crystal, symmetry, system, method, remark, result
Cu2GeS2Se, Imm2, -, r2SCAN+D3(BJ), -, DOS within ~0.2 eV of E_F 0.039 states/eV per atom
Sc2MoSi2, P4/mbm, "(100) surface, 13.3 Å film", GGA-PBEsol, -, DOS within ~0.2 eV of E_F 0.785 states/eV per atom
intermetallic W2Al5, P4/mbm, "(100)-oriented surface, 13.7 Å thick layer", r²SCAN, doubtful, DOS within ~0.2 eV of E_F 0.481 states/eV per atom
Ti2V2Ir, I4/mmm, "(110) surface, 8.6 Å film", GGA-PBEsol, -, DOS within ~0.2 eV of E_F 1.036 states/eV per atom
Nb2CuCS2, P3m1, -, r²SCAN, -, DOS within ~0.2 eV of E_F 0.247 states/eV per atom
lanthanum antimonide (LaSb), -, "(110) thin film, ~15 Å thick, outermost La replaced by Gd", r²SCAN, -, DOS within ~0.2 eV of E_F 0.398 states/eV per atom; spin polarization around the Fermi energy 5.89 %; max. atomic spin moment m_s 7.422 μ_B
intermetallic Y2ScZn, P4mm, -, GGA-PBEsol, -, DOS within ~0.2 eV of E_F 1.237 states/eV per atom; ⟨v_F⟩ 2.196 10⁵ m/s; arithmetic mean of the Voigt and Reuss shear moduli 30.06 GPa; E_VRH 75.79 GPa; second-order elastic constant C11 89.19 GPa; second-order elastic constant C12 30.61 GPa
intermetallic NiAu2Zn2, -, "(001) thin film, roughly 11 angstroms thick, using the ordered phase's crystallographic axes", LDA, -, DOS within ~0.2 eV of E_F 0.447 states/eV per atom
intermetallic Sr2Cu, I4/mcm, -, HISS, -, DOS within ~0.2 eV of E_F 0.667 states/eV per atom
intermetallic Zr3Pt2PdZn3, P-62m, "(10-10)-oriented surface, 6.2 Å thick layer", HSE, -, DOS within ~0.2 eV of E_F 0.597 states/eV per atom
Sn2Si7C, R3m, -, HSE, -, DOS within ~0.2 eV of E_F 0.050 states/eV per atom
intermetallic Mg4Au5Al, P4/mmm, "(101)-oriented surface, 12.7 Å thick layer", r²SCAN, doubtful, DOS within ~0.2 eV of E_F 0.279 states/eV per atom
intermetallic Ir4RhAl5, P4/mmm, "(110)-oriented surface, 6.3 Å thick layer", LDA, doubtful, DOS within ~0.2 eV of E_F 0.468 states/eV per atom
hafnium vanadium germanide (HfVGe), P4/nmm, "(001)-oriented surface, 7.2 Å thick layer", r²SCAN, -, DOS within ~0.2 eV of E_F 1.359 states/eV per atom
intermetallic AuIn6Bi2, P2/m, "(100)-oriented surface, 13.4 Å thick layer", GGA-PBEsol, -, DOS within ~0.2 eV of E_F 0.446 states/eV per atom
chromium boride (Cr3B2), P4/mbm, -, HISS, -, DOS within ~0.2 eV of E_F 0.428 states/eV per atom
intermetallic LaAg2Zn, -, "(11-20) thin film, around 11 Å in thickness, indices relative to the ordered structure's axes, outermost Ag exchanged for Cu", r²SCAN, -, DOS within ~0.2 eV of E_F 0.726 states/eV per atom
intermetallic Ca2Pt2In, C2/c, -, optB88-vdW, -, DOS within ~0.2 eV of E_F 0.377 states/eV per atom
vanadium hafnium niobium carbide (VHf2NbC4), C2/m, -, HSE, -, DOS within ~0.2 eV of E_F 0.309 states/eV per atom
fcc Pt, -, "(111)-oriented surface, 9.0 Å thick layer", r2SCAN+SOC, -, DOS within ~0.2 eV of E_F 1.624 states/eV per atom
Ba3TcO6, C2/m, "(010) surface, 6.0 Å film", r²SCAN, "doubtful: the average over energy may be far from the value at the Fermi level itself, and can even change the other way", DOS within ~0.2 eV of E_F 0.525 states/eV per atom
BaYZn2Ge2, P-3m1, -, HSE, -, DOS within ~0.2 eV of E_F 0.517 states/eV per atom
vanadium molybdenum gallium carbide (VMo3Ga2C2), P3m1, -, GGA-PBEsol, -, DOS within ~0.2 eV of E_F 0.662 states/eV per atom; arithmetic mean of the Voigt and Reuss shear moduli 109.9 GPa; E_VRH 278.2 GPa; second-order elastic constant C11 313.5 GPa; second-order elastic constant C12 93.60 GPa; second-order elastic constant C13 166.7 GPa
zirconium cobalt phosphide (ZrCo2P2), P-3m1, "(11-20)-oriented surface, 3.6 Å thick layer", r²SCAN, -, DOS within ~0.2 eV of E_F 1.089 states/eV per atom